{"compound": "Ga2AlP3", "space_group": "P3m1", "method": "DFT (r2SCAN)", "average volume per atom [Å³/atom]": 20.4}
{"compound": "KFePtO4", "space_group": "P-1, triclinic", "method": "r²SCAN+U", "average volume per atom [Å³/atom]": 14.5}